DFT results

Zn2GeO4 (zinc germanate) (Imma, orthorhombic), constrained to the Zn2ZrO4 lattice by DFT (LDA) => calculated band gap 0.8 eV; vs observed: unstrained Zn2GeO4 (R-3): band gap 4.68 eV
NaGaAs (C2/m, monoclinic) by BLYP+D3(BJ) => lowest optical phonon at the zone centre (negative if imaginary) 77.43 cm⁻¹
WMo2AlN4 (P3m1, trigonal) by r²SCAN+SOC => formation energy -0.5 eV/atom
NaGeO6I (P312, trigonal) by AM05 => volume 13 Å³/atom